| Compound | Case | Method | Remark | Result |
|---|---|---|---|---|
| isolated system of one neutral calcium atom and one neutral osmium atom | lowest electronic state found | scalar-relativistic r2SCAN | - | ε_HOMO(R = 2.2 Å) -2.90 eV |
| (100)-(2×1) Si0.5Ge0.5 with one Cl on each dimer atom | etch step (*Si)SiCl3 + *Ge-Cl → *Si-*Ge + SiCl4(g) (SiCl4 leaving, with a neighbour's Cl; once the site has reacted with 2 Cl2), 1.22 nm² cell | transition-state theory on HSE06-D3(BJ)//r2SCAN+rVV10 with a ωB97M-V cluster correction | r2SCAN+rVV10 missed its lab check on barriers; includes the strain of a crowded layer; one random arrangement of the alloy | log10 of the rate constant for crossing the barrier (in s⁻¹) at 25 °C 2.6; log10 of the rate constant for crossing the barrier (in s⁻¹) at 250 °C 7.1; log10 of the rate constant for crossing the barrier (in s⁻¹) at 600 °C 9.5 |
| MnP-type NiSi(010) / CsCl-type NiAl(110) junction | listed from the bottom up, matched at 3:8 surface cells, strained by up to 2.8%, each crystal's close-packed rows turned from the last one's by 6° | DFT (r2SCAN) | an idealized interface; a lower structure may exist | interlayer spacing (between the lower NiSi and the upper NiAl) 2.07 Å; smallest nearest-neighbour Si–Al separation between the lower NiSi and upper NiAl crystals 2.51 Å; smallest nearest-neighbour Si–Ni separation between the lower NiSi and upper NiAl crystals 2.25 Å; smallest nearest-neighbour Ni–Al separation between the lower NiSi and upper NiAl crystals 2.35 Å; shortest Ni-Ni distance (between the lower NiSi and the upper NiAl) 2.52 Å |
| ligand substitution [Zn(C2H7NO)(H2O)4]²⁺ + C2H7NO ⇄ [Zn(C2H7NO)2(H2O)2]²⁺ + 2 H2O in aqueous medium | ligand, in any protonation state: ethanolamine | ωB97M-V/C-PCM//B3LYP-D4 with no outer waters | the same calculation in ωB97M-V/SMD missed its lab check | lg K for complex formation at 25 °C 6.9 |
| β-Si3N4(0001) covered with NH2 (6.0 nm⁻²) and NH (6.0 nm⁻²) | band of the Si-N stretch of NH2 bonded to Si (mixed with the motion of the slab's own bonds; one mode per cell) at the reacting site after the step N-H* + SiMe3(NMe2) → N-SiMe2(NMe2)* + CH4, 1.5 nm² cell | DFT (PBEsol) | not checked against measurements; the product may have lower forms; rough, from few k-points | infrared band strength per cell, summed over the two in-plane axes 210 km/mol |
| organosilicate glass (SiCOH) with one methyl group to three Si (modelled as Si30C10O55H30) | one CO2 molecule, at one cell's bottleneck, centred 2.33 Å from the nearest atom of the undisturbed glass, closest contact O to H 2.23 Å, at the transition state | r2SCAN+rVV10 | the glass is a bond-switching model | total Bader charge of the molecule -0.03 e; maximum intramolecular bond length d_max 1.169 Å; maximum atomic displacement of the glass 0.70 Å; strain energy of the glass network 0.08 eV |
| beta-Ga2O3 (-101) twin GB | - | DFT (PBEsol) | not checked against measurements | work of separation 1.63 J m-2 |
| reaction H2O* + F* → HF* + OH* on Mo(110) precovered with 10.7 F per nm² | 1.12 nm² cell | harmonic transition-state theory on r2SCAN+rVV10//rev-vdW-DF2 | the same calculation in rev-vdW-DF2 missed its lab check on clean surfaces' barriers; an adsorbed state may be short-lived; the layer has a lower arrangement that the search missed; the layer rearranges into a higher form than its reference, and a lower one may exist | log10 of the backward rate constant in site⁻¹ s⁻¹ at 300 °C and unit coverages 8.9 |
| H2SO4-induced splitting of MoO2(OH)-OMoO2OH (MoO3 model cluster) at its Mo–O bond under aqueous conditions | 3 further explicit waters, etchant at 1 mol/L, its parts already together, a path on which the metal first binds the new group | LC-ωPBE-D3(BJ)/SMD//B3LYP-D4 | this method missed its lab check; the change with temperature is unreliable; rough, as its top isn't a saddle; the metal has fewer neighbors than in many solids, so may react far more easily than its film; the metal may hold too few waters; ωB97M-V's barriers on metals are below measured ones; forms with a further bridge, which can be much lower, were left out | common logarithm of the transition-state theory (TST) rate per bond per second with 1 molar pre-associated etchant at 80 °C 4.9; common logarithm of the transition-state theory (TST) rate per bond per second with 1 molar pre-associated etchant at 160 °C 4.1 |
| BHCl adsorbed on Co(0001) | - | r2SCAN+rVV10//rev-vdW-DF2 | the same calculation in rev-vdW-DF2 missed its lab check | ΔE_f (vs. BH3(g), HCl(g), H2(g)) -2.40 eV |
| loss of the acac ligand from Al(acac)I2* yielding AlI2* + acac* on the Al/Ir termination of IrAl(110) | acac: acetylacetonate | harmonic transition-state theory on RPBE//rev-vdW-DF2 | the barrier may be far too high, as the path may not begin at the reactant's lowest pose; DFT didn't follow the whole path | lg(k_fwd/s⁻¹) at 200 °C 2.6; lg(k_fwd/s⁻¹) at 300 °C 4.4; lg(k_fwd/s⁻¹) at 400 °C 5.7; log10 of the backward rate constant in site⁻¹ s⁻¹ at 300 °C and unit coverages 6.8; log₁₀ of the surface reaction probability per collision from the gas phase at 300 °C -16.4 |
| CHOH on Rh(211) | - | RPBE//rev-vdW-DF2 | the same calculation in rev-vdW-DF2 missed its lab check; some starts fell apart, so it may be short-lived | ΔE_f (vs. CH4(g), H2O(g), H2(g)) 1.40 eV |
| the gas-phase reaction BiH2(NCO) → BiH + HNCO | - | transition-state theory on r2SCAN-D4//PBE0-D3(BJ) | not checked against measurements; the products need a change of spin | log10 of the HPL rate constant k∞ in s⁻¹ at 200 °C -2.6; log10 of the HPL rate constant k∞ in s⁻¹ at 300 °C 0.2; log10 of the HPL rate constant k∞ in s⁻¹ at 400 °C 2.2 |
| unsupported (001) nanosheet comprising 6 cationic layers of orthorhombic Pca21-HfO2 | polar axis c, with 1 HCl taken up on each face per 26 Å² cell, faces named by its polarization as cut | r2SCAN+rVV10 | not checked against measurements; the film left that phase as it relaxed, and what it became depends on the search | mean bond length of Cl bound to 1 cation (at the polarization's negative face) 2.44 Å; mean Bader charge of Cl bound to 1 cation (at the polarization's negative face) -0.69 e; mean M–(μ_2-O) bond distance on the face with negative bound charge 1.97 Å; mean net atomic charge from Bader analysis for oxygen bonded to 2 cations on the face at the negative end of the polarisation -1.25 e; mean M–(μ_3-O) bond distance on the face with negative bound charge 2.05 Å; mean net atomic charge from Bader analysis for oxygen bonded to 3 cations on the face at the negative end of the polarisation -1.28 e |
| a 6-atom Au cluster on Cu(100) | lowest form found, unreacted with the surface | RPBE | the same calculation in r2SCAN+rVV10 missed its lab check; a larger cell may hold a lower, longer shape | average adatom–adatom binding energy per atom of the cluster, isolated-adatom reference (positive = attractive) 0.02 eV; energy required to detach a single atom from the cluster onto the bare surface as an isolated adatom -0.11 eV; E/atom above the bulk metal -0.23 eV; binding energy per atom relative to free atoms (positive = bound) 2.68 eV; energy to split into supported clusters of 4 and 2 atoms -0.06 eV; energy to split into supported clusters of 3 and 3 atoms -0.22 eV |
| appearance of Cl⁺ from gaseous CrOCl2 under electron impact (co-products: CrOCl + 2 e⁻) | - | PBE0-D3(BJ)//ωB97X-D3(BJ) | not checked against measurements | thermochemical reaction threshold ΔE(0 K) 16.55 eV |
| hydroxylated α-cristobalite SiO2(101) with 4.9 single silanols per nm² | reaction O-Sn(NMe2)3* + OH → O-Sn(NMe2)2(NMeCH2)* + H2O (hydrogen abstraction by a radical; following O-H* + Sn(NMe2)4 → O-Sn(NMe2)3* + HNMe2; the grafted Sn is bonded to one O of the surface), 1.63 nm² cell | transition-state theory on HSE06-D3(BJ)//r2SCAN+rVV10 | not checked against measurements; depends on whether the radical takes a hydrogen bond; the products lie above the transition state; the surface has already gained unpaired spins | base-10 logarithm of the rate constant (s⁻¹) at 100 °C, with the adsorbed state as the initial state 4.4; base-10 logarithm of the rate constant (s⁻¹) at 200 °C, with the adsorbed state as the initial state 6.0; base-10 logarithm of the rate constant (s⁻¹) at 300 °C, with the adsorbed state as the initial state 7.1; base-10 logarithm of the rate constant (s⁻¹) at 400 °C, with the adsorbed state as the initial state 7.9 |
| clean Si-Co-Si trilayer-terminated CoSi2(111) | Cl atom (in Cl5Si2; bonded to Si; one of 5 alike) of reacted Si2Cl6 (split into Cl5Si2 (on Co) and Cl (on Co and Si)), coverage 0.91 per nm² | r2SCAN ΔSCF on r2SCAN+rVV10 geometries | not checked against measurements; other products may be lower | Cl 2p3/2 XPS shift due to initial-state effects, relative to Si-bound Cl in Si2Cl6 vapor, after adding the work function of the surface without adsorbate -0.61 eV |
| Li-site Nb at the (11-20) 180° domain boundary in R3c LiTaO3 | the Y wall, charge +4, defect at (0.25, 0.25, 0.25) of the non-polar parent's rhombohedral cell, one defect per 81 Å² of wall | r2SCAN on r2SCAN+rVV10 geometries | not checked against measurements; the periodic cell distorts the wall's potential step; uncorrected for its images' field, which can attract the wall | migration barrier for the domain-wall step through the defect, easier direction 1.089 eV; activation energy of the single wall step that crosses the defect, taken in the harder direction 1.103 eV; overall activation energy for the domain wall to cross the defect, easier direction 1.103 eV; overall energy barrier for the domain wall to pass the defect, harder direction 1.144 eV |
| elementary step AlH(CH3)Cl* + * → AlHCl* + CH3* on Al-terminated Al3Ta(110) | - | harmonic transition-state theory on r2SCAN+rVV10//rev-vdW-DF2 | the same calculation in rev-vdW-DF2 missed its lab check on barriers | lg(k_fwd/s⁻¹) at 200 °C 3.8; lg(k_fwd/s⁻¹) at 300 °C 5.3; lg(k_fwd/s⁻¹) at 400 °C 6.4; log10 of the backward rate constant in site⁻¹ s⁻¹ at 300 °C and unit coverages 11.4; log₁₀ of the surface reaction probability per collision from the gas phase at 300 °C 0.0 |
| gas-phase ion-pair formation e⁻ + In(NMe2) → In⁺ + NMe2⁻ + e⁻ | - | PBE0-D3(BJ)//ωB97X-D3(BJ) | not checked against measurements | thermochemical reaction threshold ΔE(0 K) 7.78 eV |
| a-GaZnO (Ga:Zn = 1:1) | Zn atom (neighbours O at 1.94, 2.01 and 2.35 Å; nearest metal Zn at 2.74 Å; 2.86 Å from the defect) with the most spin in its sphere at an O vacancy holding one H (charge 0; as H on metal; the missing O was bonded to 1 Ga and 3 Zn; nearest metals Ga at 1.9 Å, Zn at 2.4 Å, Zn at 2.6 Å, Ga at 2.8 Å and Zn at 2.9 Å) | HSE06 on r2SCAN geometries | not checked against measurements; a learned potential made the glass; the isotropic part lacks core polarization; this form is never the stable one in HSE06 | ⁶⁷Zn isotropic hyperfine parameter A_iso 347 MHz; principal ⁶⁷Zn HFCC (smallest in magnitude) 336 MHz; principal value of A(⁶⁷Zn) with the second-largest magnitude 339 MHz; largest-magnitude principal component of the zinc-67 hyperfine interaction 365 MHz |
| the second intermediate in the aqueous cleavage of the Ge-O bond of GeF3-OSiH3 (a cluster model of SiGe's oxide) by HCl | 3 further explicit waters, etchant at 1 mol/L, its parts already together, associative path; at this point: adduct | B3LYP-D4/C-PCM | - | Ge–O distance to the leaving group 1.884 Å; Ge–Cl distance to the incoming group 2.257 Å; angle between the newly formed bond and the leaving-group bond 96 ° |
| InGaZnO4 (amorphous, low density, 4.75 g/cm³) | O atom (neighbours Ga at 1.81 Å (which has 4 O), Zn at 1.89 Å (4 O), Zn at 1.93 Å (4 O)), defect-free, quenched sample 8 | HSE06 ΔSCF on r2SCAN geometries | not checked against measurements; a learned potential made the glass | O 1s chemical shift in binding energy, referenced to the average of all O sites in the defect-free film -0.50 eV |